DFT results

Calculations on Li₂MnF₆ in P3̄1c ([0001] axis strained by +4.5%, remaining dimensions unchanged) with PBEsol+U yield a maximum spin magnetic moment on a single atom of 2.862 Bohr magnetons.
With PET-OMat-S (machine-learned potential), we obtain for Mg₃MnO₄ in C2/m a Voigt–Reuss–Hill shear modulus of 96.80 GPa and a polycrystalline Young's modulus (Hill) of 237.4 GPa.
With DFT-PBEsol, we obtain for GeSi3 in Cm (-0.5% uniaxial strain along [100]) a lattice parameter a of 20.08 angstrom, a cell parameter along the b axis of 3.898 angstrom, a c-axis lattice parameter of 6.727 angstrom, a density ρ of 3.145 g/cm3, a mean nearest-neighbour distance of 2.359 angstrom and a minimum first-shell coordination distance d_min of Si of 2.342 angstrom.
Calculations on BaSr4 in R-3m with DFT-r2SCAN yield an average volume per atom of 58 A^3/atom.